Computed values

Crystal; Symmetry; Method; Result
Na3Mn6Ga2As6Te2; P-3m1; r²SCAN; "shear modulus 17 GPa; Young's modulus 42 GPa"
Cs2CaCdF6; Fm-3m; r²SCAN; energy of formation -3.24 eV/atom